## Sr2AgO2Br (R-3m, No. 166), (11-20) slab, thickness t = 4.0 Å
HSE12s results
ionization potential (IP): 4.78 eV

## Mn2Fe2Co (R3m, No. 160), (11-20) slab, thickness t = 4.8 Å
DFT-PBEsol results
remark: doubtful
DOS within ~0.2 eV of EF: 1.318 states/eV per atom
spin polarisation of the electronic states near the Fermi level: -3.31 %
largest local magnetic moment (spin contribution): 2.918 μB

## Al3In9P2Sb10 (Cm, No. 8)
N12-SX results
remark: doubtful: it includes the strain energy of another functional's geometry
alloy formation enthalpy from the Pmm2 parent compounds In6PSb5 and Al6PSb5: 0.263 meV atom⁻¹

## Ag2Ga2S3O (C2, No. 5)
optPBE-vdW results
remark: doubtful: it includes the strain energy of another functional's geometry
alloy formation enthalpy from the I-42d parent compounds AgGaS2 and AgGaO2: 26.20 meV atom⁻¹

## Mg3N2 (R-3c), (11-20) surface, 5.4 Å film
DFT-r2SCAN results
ionization potential (IP): 2.91 eV

## Mg6AuBi2 (P-62m, No. 189)
DFT-PBEsol results
DOS within ~0.4 eV of EF: 0.269 states/eV per atom

## Al2B5N7 (Cm, No. 8), neutral missing B atom (site 1 of 3), supercell of 42 atoms
DFT-HSE06 results
calculated E_LUMO − E_HOMO: 1.757 eV
net spin magnetisation per cell: 1 μB
largest local magnetic moment (spin contribution): 0.544 μB

## Ti2RuNiGe2 (Pmn21, No. 31), Ge-site In (next to 1 Ni, 3 Ru and 5 Ti), 1 out of 8
DFT-r2SCAN results
DOS within ~0.4 eV of EF: 0.652 states/eV per atom

## cassiterite (stannic oxide), Sn-site Rh, 1 out of 16
DFT-HSE06 results
calculated maximum gap around the Fermi energy: 2.013 eV
calculated E_LUMO − E_HOMO: 2.013 eV
net spin magnetisation per cell: 1 μB
largest local magnetic moment (spin contribution): 0.641 μB
measured: undoped SnO2 (rutile, P42/mnm): band gap = 3.5 eV

## Ni8Te (I4/mmm, No. 139), (001) slab, thickness t = 3.6 Å
DFT-r2SCAN results
specific surface energy: 1.81 J/m²

## Bi2Sb2S3Se3, neutral S-on-Bi antisite defect (3-fold site) in a sheet, supercell of 30 atoms
DFT-r2SCAN results
remark: doubtful
ionization potential (IP): 5.78 eV

## NiNbP2 (P63/mmc, No. 194), Nb-site Ta, 1 out of 8
DFT-HSE06 results
substitutional energy: 0.24 eV

## Hf2Ni3Cu4 (C2/m), (001) surface, 12.0 Å film
SevenNet-l3i5 (machine-learned potential) results
specific surface energy: 1.53 J/m²

## Na2CaSnBr6 (R3, No. 146), Na-site Mg (site 2 of 2), 1 out of 6
revM06 results
calculated E_LUMO − E_HOMO: 3.181 eV
net spin magnetisation per cell: 1 μB
largest local magnetic moment (spin contribution): 0.445 μB

## ω-tungsten diboride, W-site Ni, 1 out of 16
DFT-r2SCAN results
a-axis lattice constant: 3.007 Å
unit-cell parameter c: 13.95 Å
avg. dopant–NN distance (10 neighbors): 2.373 Å
atomic volume change ΔΩ/Ω0: -0.343 %

## La3Pd2CuIn3 (P31m, No. 157)
OFR2 results
DOS within ~0.4 eV of EF: 0.612 states/eV per atom